Simulation summary

1. ScHf6N8 (#225): r2SCAN formation energy from the elements -1.9 eV per atom
2. Sc0.75Mg0.25B2 (#191), random solid solution: r2SCAN formation energy from the elements -0.7 eV per atom
3. PbSeS (S content 24.4%) (#225), random solid solution: r2SCAN+rVV10 formation energy from the elements -0.7 eV per atom
4. Mo0.95Mn0.05Te2 (P63/mmc), random alloy: r2SCAN+rVV10 formation energy from the elements -0.3 eV per atom
5. Al0.933Ru0.067As (#216), random solid solution: r2SCAN formation energy from the elements -0.5 eV per atom
6. Ce2NI3 (C2/m): r2SCAN+rVV10 formation energy from the elements -1.7 eV per atom
7. Ba2Pd2Zn (#166): r2SCAN+rVV10 formation energy from the elements -0.5 eV per atom
8. AgCd2AtO6 (#146): r2SCAN formation energy from the elements -0.6 eV per atom
9. BaSr3Ni (#107): r2SCAN+rVV10 formation energy from the elements 0.0 eV per atom
10. YMoC2 (Pnma): r2SCAN formation energy from the elements -0.4 eV per atom
11. Zn0.629Sn0.371Se (#216), random solid solution: r2SCAN (remark: The cell didn't keep the structure that is given, since its atoms moved up to 2.2 Å from their sites, so its values are those of a distorted form) formation energy from the elements -0.6 eV per atom
12. Cd0.65Zn0.35SnAs2 (#122), random solid solution: r2SCAN+rVV10 formation energy from the elements -0.2 eV per atom